amorphous GaZnO_x (Ga/Zn = 5/1), interstitial H (charge 0; as H on metal; nearest metals Zn at 1.9 Å, Ga at 2.2 Å, Ga at 2.8 Å, Ga at 2.9 Å and Ga at 3.0 Å)
functional: HSE06 on r²SCAN geometries
remark: not checked against measurements; a learned potential made the glass; this form is never the stable one in HSE06
standard deviation of the whole ESR pattern from In, Ga and H hyperfine splittings: 21.9 mT
standard deviation of the whole ESR pattern from In, Ga and H hyperfine splittings (without the nucleus that adds most): 4.1 mT
participation ratio of the spin (as a share of a cell of about 170 atoms): 0.022

surface reaction Al(N(CH$_3$)$_2$)3(ads) + CuI(ads) → Al(N(CH$_3$)$_2$)3I(ads) + Cu(ads) on θ-CuAl$_2$(001) with Al termination
functional: optB88-vdW//rev-vdW-DF2
remark: the same calculation in rev-vdW-DF2 missed its lab check; the saddle is only one stage's, and another may be higher; DFT didn't follow the whole path
activation barrier from the separately adsorbed reactants: 1.24 eV

gas-phase reaction In(dmp) → In + dmp, dmp: 3-dimethylaminopropyl
functional: a collision-limit estimate on ωB97M-V//PBE0-D3(BJ)
remark: not checked against measurements; spin-orbit coupling is treated only roughly
log10 of an upper bound on the high-pressure rate constant in s⁻¹ (200 °C): -9.3
log10 of an upper bound on the high-pressure rate constant in s⁻¹ (300 °C): -4.6
log10 of an upper bound on the high-pressure rate constant in s⁻¹ (400 °C): -1.4

free-standing Hf$_{0.5}$Zr$_{0.5}$O$_2$ slab (parent phase: antipolar orthorhombic Pbca, orientation: (010), cation layers: 6), indexed on a 10.0 × 5.2 × 5.1 Å cell, Hf and Zr in alternate planes, at +3% biaxial strain, bare
functional: r²SCAN on r²SCAN+rVV10 geometries
remark: not checked against measurements
energy of the equally strained crystal that it was cut from relative to the bulk monoclinic (P21/c) phase without strain: 105.8 meV per cation

defect complex of an oxygen vacancy and an added hydrogen atom near the a-Al$_2$O$_3$/a-SiO$_2$ heterointerface, 1.2 Å into the amorphous Al2O3 from interface 1
functional: HISS
remark: one site in one model; a nearby site is lower; a lower state of another sort isn't counted; includes a wider rearrangement of the stack; a lower structure may be missing; the passivant doesn't stay bonded at the defect; its depth differs with its charge; not checked against measurements
binding energy (positive if bound) relative to a free H atom (charge +2 before and after): 0.71 eV

Ru(0001)-(2×2) with 0.25 ML of O in hcp sites, C atom (bonded to H, 2 C and Co, and to Ru of the surface) of intact adsorbed CoCp2, coverage 0.99 per nm²
functional: r²SCAN+rVV10
bond length C-H: 1.19 Å
bond length C-C: 1.44 Å
bond length C-Co: 2.13 Å
bond length C-Ru (to the surface): 2.22 Å
height above the adsorbate-free surface's top heavy atom: 1.1 Å

CHCHC(CHC)CHC(ads) → CCHC(CHC)CHC(ads) + H(ads) on the Ni(111) surface
functional: harmonic transition-state theory on rev-vdW-DF2
remark: this method missed its lab check on barriers
log10 of the forward rate constant in s⁻¹ (200 °C): 7.9
log10 of the forward rate constant in s⁻¹ (300 °C): 8.8
log10 of the forward rate constant in s⁻¹ (400 °C): 9.5
log10 of the backward rate constant in s⁻¹ (300 °C, per site at unit coverages): 8.1

substitutional Bi on the Pb site at the 180° domain wall lying in the (100) plane of tetragonal PbTiO$_3$, with a and b clamped to SrTiO3, charge +1, defect at (0, 0, 0) of the non-polar parent's cell, one defect per 65 Å² of wall, wall moving held flat
functional: r²SCAN on r²SCAN+rVV10 geometries
remark: not checked against measurements
barrier for the same area of wall without the defect: 0.331 eV

the gas-phase reaction BMe3(NHMe2) → BMe3 + HNMe2
functional: ωB97M(2)//PBE0-D3(BJ)
remark: this method missed its lab check
bond dissociation enthalpy at 298 K: 82.1 kJ/mol

the gas-phase ion-pair formation e⁻ + Si3Cl8 → SiCl3SiCl2SiCl2⁺ (rearranged) + Cl⁻ + e⁻, parent molecule: octachlorotrisilane
functional: B2GP-PLYP-D3(BJ)//ωB97X-D3(BJ)
remark: not checked against measurements
thermochemical threshold energy at 0 K: 7.93 eV

hydroxylated monoclinic HfO$_2$(-111) surface with terminal and bridging OH densities of 2.3 and 2.3 nm⁻², respectively, reaction O-MoF5* + H2O → O-MoF4(OH)* + HF (co-reactant's ligand exchange; following O-H* + MoF6 → O-MoF5* + HF; the grafted Mo is bonded to two O of the surface), 1.31 nm² cell
functional: RPBE//r²SCAN+rVV10
remark: not checked against measurements; the reference surface relaxed to a lower form
adsorption energy before reaction (negative if bound): -0.83 eV
reaction energy (from the separated reactants to the separated products): 0.35 eV
reaction energy (from the separated reactants to the separated products, at the best site found): 0.54 eV
reaction energy (from the separated reactants to the adsorbed products, before desorption): -0.06 eV
desorption energy of the gaseous product: 0.41 eV

bond-breaking step MoCl$_4$* → MoCl$_3$* + Cl* on chlorine-precovered molybdenum (110), 5.3 Cl nm⁻², 1.12 nm² cell
functional: harmonic transition-state theory on RPBE//rev-vdW-DF2
remark: the layer rearranges into a higher form than its reference, and a lower one may exist; it may split as it lands; may be too fast, as any rise to the separated fragments isn't counted; further bonds break past the saddle
log10 of the forward rate constant in s⁻¹ (200 °C): 6.0
log10 of the forward rate constant in s⁻¹ (300 °C): 7.2
log10 of the forward rate constant in s⁻¹ (400 °C): 8.0

tantalum disilicide (10-12) [P6$_4$22, hexagonal], outer planes as cut: Si/TaSi/Ta/TaSi at depths of 0.0/0.4/0.8/1.3 Å
functional: RPBE//rev-vdW-DF2
remark: not checked against measurements
surface energy (at mid-range chemical potentials): 2.4 J/m2

H-adatom-covered ε-TaN(10-11) (N-terminated), 1.12 nm² cell
functional: r²SCAN+rVV10//rev-vdW-DF2
remark: not checked against measurements; lies above a mixture of thinner and denser layers in rev-vdW-DF2
mean formation energy per adsorbate (10.7 per nm², against H2(g)): -0.76 eV

adsorbate-free MgO(100), recoil ejection of O from the surface, kick 25° from the outward normal at a random open azimuth to the O atom, which has 5 O-Mg bonds to the surface and is outermost, 1.41 nm² cell at 0 K
functional: r²SCAN+rVV10 on r²SCAN geometries
remark: not checked against measurements
frozen-atom removal energy (to take neutral O far away with every atom frozen): 9.58 eV

VO⁻ formation through loss of neutral OH in DEA to gaseous VO(OH)
functional: B2GP-PLYP-D3(BJ)//ωB97X-D3(BJ)
remark: not checked against measurements; spin-contaminated
thermochemical threshold energy at 0 K: 3.50 eV

pristine NiAl (110) facet, surface Al atom (bonded to 6 Ni and 3 Al, and to F of the adsorbate; 0.2 Å above the adsorbate-free surface's top heavy atom) beside reacted ClF3 (split into Cl (on Al and Ni) and 3 × F (on Al)), coverage 1.08 per nm²
functional: r²SCAN ΔSCF on r²SCAN+rVV10 geometries
remark: its lab check passed, but had no case like this; its calibration, in a metal, may not carry over; other products may be lower
core-level Al 2p3/2 binding energy (from the Fermi level, calibrated to one measured line): 72.62 eV

a 5-layer stack of WS2 in AbA CaC AcA BaB AbA stacking, sites lettered from the bottom, anions in capitals
functional: optB86b-vdW
remark: not checked against measurements
spacing between the facing atomic planes of layers 1 and 2 (from the bottom): 3.068 Å
spacing between the facing atomic planes of layers 2 and 3 (from the bottom): 3.075 Å
spacing between the facing atomic planes of layers 3 and 4 (from the bottom): 3.067 Å
spacing between the facing atomic planes of layers 4 and 5 (from the bottom): 3.077 Å

wurtzite CdS [P63mc], P on S's site, with the pure elements as reservoirs
functional: rev-vdW-DF2 with HSE06 band edges
remark: not checked against measurements
formation energy with Fermi level in mid gap: 2.28 eV
most stable charge with Fermi level in mid gap: -1 e

SiCl(CH$_3$)$_3$* dissociation into SiCl(CH$_3$)$_2$* and CH$_3$* on Ir(111)
functional: harmonic transition-state theory on rev-vdW-DF2
remark: this method missed its lab check on barriers; a lower path, on which other bonds change too, may exist
log10 of the forward rate constant in s⁻¹ (200 °C): -2.5
log10 of the forward rate constant in s⁻¹ (300 °C): 0.0
log10 of the forward rate constant in s⁻¹ (400 °C): 1.7
log10 of the backward rate constant in s⁻¹ (300 °C, per site at unit coverages): -9.1
log10 of the reaction probability per collision from the gas (300 °C): -10.9

Nb_4 cluster adsorbed on W(110), lowest form found, unreacted with the surface
functional: PBEsol
remark: the same calculation in r2SCAN+rVV10 missed its lab check
binding energy per atom against isolated adatoms (positive if bound): 0.51 eV
energy to detach one atom as an isolated adatom: 0.85 eV
energy per atom relative to the bulk metal: 0.11 eV
energy to split into adsorbed clusters of 2 and 2 atoms: 1.05 eV

aqueous cleavage of the As-O bond of As(OH)2-OAs(OH)2 (a cluster model of the native oxide of a III-V compound of As) by water, 3 further explicit waters, in pure water, associative path
functional: ωB97M-V/C-PCM//B3LYP-D4
remark: this method missed its lab check; the change with temperature is unreliable
log10 of the Eyring rate per bond in s⁻¹ (80 °C, in pure water): -1.5
log10 of the Eyring rate per bond in s⁻¹ (160 °C, in pure water): -0.2

MoSSe/MoSe$_2$ heterobilayer with AbA CaC stacking (MoSSe on top, Se-Mo-S from bottom to top), sites lettered from the bottom, anions in capitals, strained to a common lattice
functional: LDA
remark: not checked against measurements
valence band maximum relative to the vacuum above: -5.998 eV
conduction band minimum relative to the vacuum above: -4.819 eV

bare Cu(100), ordered monolayer of the amine C8H19N (R-NH2 → RNH2*, R = octyl), 3.94 molecules per nm², 1 per cell
functional: rev-vdW-DF2
remark: not checked against measurements
reaction energy per molecule (from the uncoated surface and the gas, negative if favourable): -1.31 eV
reaction energy per area (from the uncoated surface and the gas, negative if favourable): -5.2 eV/nm²
work function of the uncoated surface: 4.82 eV